First-principles data

* CuTaZn₂, (110) film, thickness ~8 Å, Ni replacing the outermost Cu atoms: PBEsol work function φ 4.44 eV
* IrSr₂, (110) film, thickness ~8 Å, Pt replacing the outermost Ir atoms: PBEsol+SOC work function φ 2.76 eV
* AuMgPdZn, (110) film, thickness ~13 Å, Pt replacing the outermost Au atoms: r2SCAN work function φ 4.32 eV
* C₃NbTaTi₂(112̄0) surface (R3m, No. 160), 6.2-Å-thick slab: r2SCAN work function φ 3.49 eV
* Ba3Au4 (Immm), (100) surface, 10.9 Å film: HISS work function φ 2.92 eV
* As₂PtY₂(101̄0) surface (P6₃mc, No. 186), 14.7-Å-thick slab: PBEsol work function φ 3.42 eV
* Cu₂InMg, (110) film, thickness ~11 Å, Zn replacing the outermost Cu atoms: BEEF-vdW (remark: doubtful) work function φ 4.25 eV
* Ba2IrO3 (Immm), (010) surface, 4.0 Å film: PBEsol (remark: doubtful) work function φ 1.68 eV